Computed values

PET-OMAD-S (machine-learned potential) predicts that a (110)-oriented CaPtZn3 surface (space group #63) (15.4 Å thick film) has a surface energy of 0.95 J/m².

GAM gives a (10-10)-oriented Y3PtPd2In3 surface (space group #189) (13.1 Å thick film) (remark: doubtful: it includes the strain energy of another functional's geometry) a surface energy of 1.23 J/m².

rev-vdW-DF2 predicts that a (110)-oriented MgYCu2 surface (space group #225) (11.6 Å thick film) (remark: doubtful: it includes the strain energy of another functional's geometry) has a surface energy of 1.23 J/m².

r2SCAN meta-GGA gives a (10-10)-oriented TaRuCo surface (space group #194) (7.3 Å thick film) a surface energy of 2.58 J/m².

PET-OMat-S (machine-learned potential) gives a (100)-oriented CsLiCdTe2 surface (space group #119) (9.2 Å thick film) a surface energy of 0.25 J/m².

DFT (PBEsol) gives a (010)-oriented Zr5TiZn6 surface (space group #65) (13.8 Å thick film) a surface energy of 1.90 J/m².

MS1 gives a (100)-oriented LaAu2GaSn surface (space group #129) (4.5 Å thick film) (remark: doubtful: it includes the strain energy of another functional's geometry) a surface energy of 0.94 J/m².

r²SCAN+D3(BJ) predicts that a (110)-oriented LiVSi2O6 surface (space group #15) (12.5 Å thick film) has a surface energy of 1.19 J/m².